Calculated properties

| crystal | case | theory | remark | total magnetization of the cell [Bohr magnetons] | maximum spin magnetic moment on a single atom [Bohr magnetons] |
|---|---|---|---|---|---|
| monoclinic MnLi$_{2}$O$_{3}$ | Va$_{Li}^{0}$ (site 3 of 3), 36-atom supercell | BLYP | doubtful | 0.385 | 2.247 |